When orthorhombic MoNb2Ti3B4 (Amm2) is calculated with r2SCAN meta-GGA, the absorption cross section per unit volume of a small sphere in water from 400 to 700 nm is 12 μm²/μm³ and the absorption cross section per unit volume of a small sphere in water from 700 to 1350 nm is 4.9 μm²/μm³.

We ran r²SCAN+rVV10 on monoclinic InTl3Cs2Br6 (C2/m) and found that its cesium 5p occupation number per atom is 6.0, its occupied Cs 5p band center relative to the valence band maximum is -7.69 eV, its thallium 6s occupation number per atom is 2.0, its occupied Tl 6s band center relative to the valence band maximum is -3.98 eV, its thallium 6p occupation number per atom is 0.8 and its indium 5s occupation number per atom is 1.9.